Simulation summary

Calculations on CuMg2InSe4 (space group I-4) with r2SCANh yield a formation energy from the elements of -1.0 eV per atom.
Calculations on Cu2B2SeS3 (space group #5) with an optimally tuned hybrid with spin-orbit coupling yield a calculated band gap of 2.7 eV.
With DFT-r2SCAN, we obtain for Zr5Ge4 (space group #92) a formation energy from the elements of -0.9 eV per atom.
Calculations on SrPtZn4 (space group P-6m2) with DFT-r2SCAN yield a formation energy from the elements of -0.4 eV per atom.
With DFT-r2SCAN, we obtain for MnScO3 (space group #14) a crystal density of 4.70 g/cm3, an energy relative to the most stable decomposition products of 58 meV/atom and an E_coh per atom of 6.09 eV per atom. When MnScO3 (hexagonal, LuMnO3 type, P63cm) is measured, the density is 4.48 g/cm³ (X-ray).
With DFT-r2SCAN, we obtain for Sc3InS6 (space group R3) a G of 35 GPa and a tensile modulus of 92 GPa.
Calculations on the (201) surface of SrCaTi2O6 (space group #26) with DFT-r2SCAN yield a surface formation energy of 1.3 J/m2.
Calculations on AuSb3 (space group #166) with linear response in r2SCAN yield an EPC constant λ calculated with r2SCAN of 1.04.